Calculated properties

Ag2Ga2TeS3 (C2); AMSET without the carriers' screening of phonons (r2SCAN's bands fitted to HSE06's, with spin-orbit coupling); POP share of the total electron scattering rate at 600 K (pure crystal) 91 %; AMSET peak σS² along the most favourable axis divided by σS² along the least favourable axis at equal n-type doping and 600 K 1.1; peak n-type thermoelectric power factor S²σ at 600 K along the most favorable axis, from AMSET 5.0 μW/(cm K²); σ (AMSET, ne = 10¹⁹ cm⁻³, T = 600 K) 144 S/cm; AMSET-calculated mobility at 600 K for an electron concentration of 10¹⁹ cm⁻³ 90 cm²/(V s)
Ag2GaBO4 (I-4); AMSET without the carriers' screening of phonons (r2SCAN's bands fitted to HSE06's, with spin-orbit coupling); POP share of the total electron scattering rate at 600 K (pure crystal) 98 %; AMSET peak σS² along the most favourable axis divided by σS² along the least favourable axis at equal n-type doping and 600 K 1.1; peak n-type thermoelectric power factor S²σ at 600 K along the most favorable axis, from AMSET 2.4 μW/(cm K²); σ (AMSET, ne = 10¹⁹ cm⁻³, T = 600 K) 30 S/cm; AMSET-calculated mobility at 600 K for an electron concentration of 10¹⁹ cm⁻³ 19 cm²/(V s)
ZnHfN2 (P3m1); AMSET without the carriers' screening of phonons (r2SCAN's bands fitted to HSE06's, with spin-orbit coupling); POP share of the total electron scattering rate at 600 K (pure crystal) 90 %; AMSET peak σS² along the most favourable axis divided by σS² along the least favourable axis at equal n-type doping and 600 K 6.7; peak n-type thermoelectric power factor S²σ at 600 K along the most favorable axis, from AMSET 35.4 μW/(cm K²); σ (AMSET, ne = 10¹⁹ cm⁻³, T = 600 K) 13 S/cm; AMSET-calculated mobility at 600 K for an electron concentration of 10¹⁹ cm⁻³ 8 cm²/(V s)
CuAuS (Cmcm); AMSET without the carriers' screening of phonons (r2SCAN's bands fitted to HSE06's, with spin-orbit coupling); POP share of the total electron scattering rate at 600 K (pure crystal) 92 %; AMSET peak σS² along the most favourable axis divided by σS² along the least favourable axis at equal n-type doping and 600 K 3.2; peak n-type thermoelectric power factor S²σ at 600 K along the most favorable axis, from AMSET 24.5 μW/(cm K²); σ (AMSET, ne = 10¹⁹ cm⁻³, T = 600 K) 80 S/cm; AMSET-calculated mobility at 600 K for an electron concentration of 10¹⁹ cm⁻³ 50 cm²/(V s)
MgZn4Te5 (P3m1); AMSET without the carriers' screening of phonons (r2SCAN's bands fitted to HSE06's, with spin-orbit coupling); POP share of the total electron scattering rate at 600 K (pure crystal) 94 %; AMSET peak σS² along the most favourable axis divided by σS² along the least favourable axis at equal n-type doping and 600 K 32.1; peak n-type thermoelectric power factor S²σ at 600 K along the most favorable axis, from AMSET 9.2 μW/(cm K²); σ (AMSET, ne = 10¹⁹ cm⁻³, T = 600 K) 182 S/cm; AMSET-calculated mobility at 600 K for an electron concentration of 10¹⁹ cm⁻³ 114 cm²/(V s)
CaBi2Te4 (R-3m); AMSET without the carriers' screening of phonons (r2SCAN's bands fitted to HSE06's, with spin-orbit coupling); POP share of the total electron scattering rate at 600 K (pure crystal) 96 %; AMSET peak σS² along the most favourable axis divided by σS² along the least favourable axis at equal n-type doping and 600 K 10.2; peak n-type thermoelectric power factor S²σ at 600 K along the most favorable axis, from AMSET 5.1 μW/(cm K²); σ (AMSET, ne = 10¹⁹ cm⁻³, T = 600 K) 169 S/cm; AMSET-calculated mobility at 600 K for an electron concentration of 10¹⁹ cm⁻³ 92 cm²/(V s)
Ag2Ga2TeSe3 (C2); AMSET without the carriers' screening of phonons (r2SCAN's bands fitted to HSE06's, with spin-orbit coupling); POP share of the total electron scattering rate at 600 K (pure crystal) 93 %; AMSET peak σS² along the most favourable axis divided by σS² along the least favourable axis at equal n-type doping and 600 K 1.1; peak n-type thermoelectric power factor S²σ at 600 K along the most favorable axis, from AMSET 6.0 μW/(cm K²); σ (AMSET, ne = 10¹⁹ cm⁻³, T = 600 K) 285 S/cm; AMSET-calculated mobility at 600 K for an electron concentration of 10¹⁹ cm⁻³ 178 cm²/(V s)
Ag2GaAlS4 (I-4); AMSET without the carriers' screening of phonons (r2SCAN's bands fitted to HSE06's, with spin-orbit coupling); POP share of the total electron scattering rate at 600 K (pure crystal) 92 %; AMSET peak σS² along the most favourable axis divided by σS² along the least favourable axis at equal n-type doping and 600 K 1.0; peak n-type thermoelectric power factor S²σ at 600 K along the most favorable axis, from AMSET 4.2 μW/(cm K²); σ (AMSET, ne = 10¹⁹ cm⁻³, T = 600 K) 93 S/cm; AMSET-calculated mobility at 600 K for an electron concentration of 10¹⁹ cm⁻³ 58 cm²/(V s)
cinnabar (HgS); AMSET without the carriers' screening of phonons (r2SCAN's bands fitted to HSE06's, with spin-orbit coupling); POP share of the total electron scattering rate at 600 K (pure crystal) 98 %; AMSET peak σS² along the most favourable axis divided by σS² along the least favourable axis at equal n-type doping and 600 K 1.5; peak n-type thermoelectric power factor S²σ at 600 K along the most favorable axis, from AMSET 8.1 μW/(cm K²); σ (AMSET, ne = 10¹⁹ cm⁻³, T = 600 K) 29 S/cm; AMSET-calculated mobility at 600 K for an electron concentration of 10¹⁹ cm⁻³ 18 cm²/(V s)
Sb2SeS2 (R-3m); AMSET without the carriers' screening of phonons (r2SCAN's bands fitted to HSE06's, with spin-orbit coupling); POP share of the total electron scattering rate at 600 K (pure crystal) 93 %; AMSET peak σS² along the most favourable axis divided by σS² along the least favourable axis at equal n-type doping and 600 K 40.1; peak n-type thermoelectric power factor S²σ at 600 K along the most favorable axis, from AMSET 8.1 μW/(cm K²); σ (AMSET, ne = 10¹⁹ cm⁻³, T = 600 K) 78 S/cm; AMSET-calculated mobility at 600 K for an electron concentration of 10¹⁹ cm⁻³ 49 cm²/(V s)
InGeSe3 (P-31m); AMSET without the carriers' screening of phonons (r2SCAN's bands fitted to HSE06's, with spin-orbit coupling); POP share of the total electron scattering rate at 600 K (pure crystal) 97 %; AMSET peak σS² along the most favourable axis divided by σS² along the least favourable axis at equal n-type doping and 600 K 1.6; peak n-type thermoelectric power factor S²σ at 600 K along the most favorable axis, from AMSET 5.5 μW/(cm K²); σ (AMSET, ne = 10¹⁹ cm⁻³, T = 600 K) 177 S/cm; AMSET-calculated mobility at 600 K for an electron concentration of 10¹⁹ cm⁻³ 111 cm²/(V s)
Rh2Sn3S3 (R-3); AMSET without the carriers' screening of phonons (r2SCAN's bands fitted to HSE06's, with spin-orbit coupling); POP share of the total electron scattering rate at 600 K (pure crystal) 91 %; AMSET peak σS² along the most favourable axis divided by σS² along the least favourable axis at equal n-type doping and 600 K 2.4; peak n-type thermoelectric power factor S²σ at 600 K along the most favorable axis, from AMSET 30.3 μW/(cm K²); σ (AMSET, ne = 10¹⁹ cm⁻³, T = 600 K) 12 S/cm; AMSET-calculated mobility at 600 K for an electron concentration of 10¹⁹ cm⁻³ 8 cm²/(V s)
InSbSe3 (P21/m); AMSET without the carriers' screening of phonons (r2SCAN's bands fitted to HSE06's, with spin-orbit coupling); POP share of the total electron scattering rate at 600 K (pure crystal) 97 %; AMSET peak σS² along the most favourable axis divided by σS² along the least favourable axis at equal n-type doping and 600 K 6.8; peak n-type thermoelectric power factor S²σ at 600 K along the most favorable axis, from AMSET 13.1 μW/(cm K²); σ (AMSET, ne = 10¹⁹ cm⁻³, T = 600 K) 80 S/cm; AMSET-calculated mobility at 600 K for an electron concentration of 10¹⁹ cm⁻³ 50 cm²/(V s)
MgCdS2 (P-4m2); AMSET without the carriers' screening of phonons (r2SCAN's bands fitted to HSE06's, with spin-orbit coupling); POP share of the total electron scattering rate at 600 K (pure crystal) 95 %; AMSET peak σS² along the most favourable axis divided by σS² along the least favourable axis at equal n-type doping and 600 K 1.0; peak n-type thermoelectric power factor S²σ at 600 K along the most favorable axis, from AMSET 3.0 μW/(cm K²); σ (AMSET, ne = 10¹⁹ cm⁻³, T = 600 K) 60 S/cm; AMSET-calculated mobility at 600 K for an electron concentration of 10¹⁹ cm⁻³ 37 cm²/(V s)
PbBi2Se4 (R-3m); AMSET without the carriers' screening of phonons (r2SCAN's bands fitted to HSE06's, with spin-orbit coupling); POP share of the total electron scattering rate at 600 K (pure crystal) 98 %; AMSET peak σS² along the most favourable axis divided by σS² along the least favourable axis at equal n-type doping and 600 K 8.6; peak n-type thermoelectric power factor S²σ at 600 K along the most favorable axis, from AMSET 4.4 μW/(cm K²); σ (AMSET, ne = 10¹⁹ cm⁻³, T = 600 K) 179 S/cm; AMSET-calculated mobility at 600 K for an electron concentration of 10¹⁹ cm⁻³ 110 cm²/(V s)
MgSiAsP (I212121); AMSET without the carriers' screening of phonons (r2SCAN's bands fitted to HSE06's, with spin-orbit coupling); POP share of the total electron scattering rate at 600 K (pure crystal) 94 %; AMSET peak σS² along the most favourable axis divided by σS² along the least favourable axis at equal n-type doping and 600 K 1.7; peak n-type thermoelectric power factor S²σ at 600 K along the most favorable axis, from AMSET 23.2 μW/(cm K²); σ (AMSET, ne = 10¹⁹ cm⁻³, T = 600 K) 114 S/cm; AMSET-calculated mobility at 600 K for an electron concentration of 10¹⁹ cm⁻³ 71 cm²/(V s)
Mg2CdTeSe2 (Cmc21); AMSET without the carriers' screening of phonons (r2SCAN's bands fitted to HSE06's, with spin-orbit coupling); POP share of the total electron scattering rate at 600 K (pure crystal) 96 %; AMSET peak σS² along the most favourable axis divided by σS² along the least favourable axis at equal n-type doping and 600 K 1.1; peak n-type thermoelectric power factor S²σ at 600 K along the most favorable axis, from AMSET 3.5 μW/(cm K²); σ (AMSET, ne = 10¹⁹ cm⁻³, T = 600 K) 93 S/cm; AMSET-calculated mobility at 600 K for an electron concentration of 10¹⁹ cm⁻³ 58 cm²/(V s)
HgCd2Te3 (Cc); AMSET without the carriers' screening of phonons (r2SCAN's bands fitted to HSE06's, with spin-orbit coupling); POP share of the total electron scattering rate at 600 K (pure crystal) 97 %; AMSET peak σS² along the most favourable axis divided by σS² along the least favourable axis at equal n-type doping and 600 K 1.0; peak n-type thermoelectric power factor S²σ at 600 K along the most favorable axis, from AMSET 3.9 μW/(cm K²); σ (AMSET, ne = 10¹⁹ cm⁻³, T = 600 K) 373 S/cm; AMSET-calculated mobility at 600 K for an electron concentration of 10¹⁹ cm⁻³ 233 cm²/(V s)
beta-NaFeO2-type LiGaS2; AMSET without the carriers' screening of phonons (r2SCAN's bands fitted to HSE06's, with spin-orbit coupling); POP share of the total electron scattering rate at 600 K (pure crystal) 95 %; AMSET peak σS² along the most favourable axis divided by σS² along the least favourable axis at equal n-type doping and 600 K 3.9; peak n-type thermoelectric power factor S²σ at 600 K along the most favorable axis, from AMSET 8.0 μW/(cm K²); σ (AMSET, ne = 10¹⁹ cm⁻³, T = 600 K) 28 S/cm; AMSET-calculated mobility at 600 K for an electron concentration of 10¹⁹ cm⁻³ 18 cm²/(V s)